Calculated properties

Within hybrid DFT (HSE06), LiZrPdIn (space group F-43m) is found to have a calculated band gap of 0.8 eV.
Within DFT (r2SCAN), MgHfTaN3 (space group P-6m2) is found to have a net magnetic moment μ of 0.0 μ_B/atom.
Within DFT (PBEsol), MgAlZr6N8 (space group P3m1) is found to have a ρ_calc of 6.36 g/cm³, an energy above the convex hull of competing phases of 58 meV per atom and a density of states at the Fermi energy of 0.22 per eV per atom.
Within DFT (r2SCAN), Na5LiAl2F12 (space group R3) is found to have a net magnetic moment μ of 0.0 μ_B/atom.
YSiS (space group P3m1) (wavelength: 633, thickness: 10) was studied in PBEsol, for the best-conducting or the mean polarisation, where its lowest plasmon energy (best-conducting or mean polarization) equals 1.83 eV.
Sc3HfN4 (space group I4/mmm) was studied in G0W0 from r2SCAN, where its G0W0 electron lifetime at 2 eV equals 6.4 fs, its electron IMFP at 2 eV (G0W0) equals 5.3 nm and its electron IMFP at 5 eV (G0W0) equals 0.9 nm.
Within r2SCAN+D4, Ge(SeO4)2 (space group P-3) (window: 120 400) is found to have a position of the strongest Raman peak between 120 and 400 cm⁻¹ of 365 cm⁻¹, a dS/dΩ of the strongest Raman line within 120–400 cm⁻¹ of 222.5 10⁻⁹ per cm and steradian, a total Raman scattering efficiency in the 120–400 cm⁻¹ range (excluding LO modes) of 454.5 10⁻⁹ per cm and steradian, an area of the most intense Raman band in the 120–400 cm⁻¹ range as a percentage of the full-spectrum area of 21 % and a highest zone-centre vibrational wavenumber excluding the longitudinal-optical (LO) shift of 1058 cm⁻¹.
Sc3GaB (space group Pm-3m) was studied in DFT (PBEsol), where its formation energy per atom equals -0.4 eV atom⁻¹.
A (110) slab of zinc-blende MnS was studied in r2SCAN+rVV10, where its γ_surf equals 0.8 J/m^2.
Pt5Te6 (space group R-3m) was studied in r2SCAN+D4, where its ρ_calc equals 11.15 g/cm³, its energy above the convex hull of competing phases equals 0 meV per atom and its density of states at the Fermi energy equals 0.35 per eV per atom.
Fr4SeCl2 (space group Cmmm) was studied in r2SCAN+rVV10, where its shear elastic modulus equals 4 GPa and its Young's modulus E equals 9 GPa.
Ba8Sc3Sb5O24 (space group Pm-3m) was studied in hybrid DFT (HSE06), where its calculated band gap equals 2.9 eV.
BeTi4O9 (space group C2/c) was studied in DFT (r2SCAN), where its V/N equals 10 Å³/atom.
Cs2Sn5Si3B16N16F24 (space group P1) (gap: HSE06, wavelength: 589, thickness: 500) was studied in r2SCAN with independent particles and HSE06's gap, where absorption reaches 1 per μm (remark: by direct transitions alone, 0.22 eV above the indirect gap), where its optical absorption edge taken at α = 1 μm⁻¹ equals 5.46 eV.
Within Ziman's formula (on r2SCAN's electron-phonon coupling, with PBEsol's spin-orbit correction), MgTa3B8 (space group P6/mmm) (spin-orbit: if heavy) is found to have a temperature coefficient of the phonon-limited resistivity at 300 K (r2SCAN, with any spin-orbit correction) of 0.441 % per K.
Within r2SCAN+rVV10, Na5Ca2N (space group P-3m1) is found to have a net magnetic moment μ of 0.0 μ_B/atom.
monoclinic LiVO3 (space group C2/c) was studied in DD-RSH-CAM, where its calculated minimum direct energy gap less the fundamental gap with the dielectric-dependent range-separated hybrid DD-RSH-CAM equals 0.12 eV.
Within DFT (r2SCAN), the (10-12) surface of Rb2Mo3O9(TeO3) (space group P31c) is found to have a γ_surf of 0.4 J/m^2.
BeGa2O4 (space group R-3) (temperature: 300) was studied in DFT (r2SCAN), where its lattice contribution to the c-axis thermal conductivity at 300 K from Boltzmann transport theory at the r2SCAN level equals 19.44 W/m-K and its ratio of lattice thermal conductivity to coefficient of linear thermal expansion at 300 K (r2SCAN) equals 9.70 MW/m.
The (111) surface of Lu2HfZrAuTl3 (space group P4mm) was studied in DFT (r2SCAN), where its γ_surf equals 1.1 J/m^2.
Within HSE06, on the structure from r2SCAN, Gd4Al4O11 (space group Pm) is found to have an ion-clamped dielectric constant from the HSE06 hybrid functional of 4.83.
Within DFT (r2SCAN), Li7NbO6 (space group R3) is found to have a calculated band gap of 4.3 eV.
CaSb2O6 (space group P-31m) (temperature: 300) was studied in Boltzmann equation in PET-MAD, on a structure that the potential relaxed and DFT didn't, where its average κ_L at 300 K (MLIP, BTE) equals 14.40 W/m-K, its κ_L along the highest-κ_L direction (BTE, MLIP, 300 K) equals 18.31 W/m-K, its lowest principal lattice thermal conductivity (LTC) at 300 K from a phonon BTE calculation with a machine learning potential (MLP) equals 6.58 W/m-K, its lattice thermal conductivity anisotropy ratio κ_max/κ_min at 300 K (BTE, machine-learned potential) equals 2.78, its orientation-averaged phonon thermal conductivity at 300 K excluding phonon-isotope scattering (BTE with MLIP force constants) equals 14.57 W/m-K and its average phonon linewidth-to-frequency ratio at 300 K from the Boltzmann transport equation with a machine-learned interatomic potential equals 0.81 %.
Within DFT (r2SCAN), NaSrTa2O6 (space group R-3) is found to have a room-temperature resistivity of 18 uOhm cm.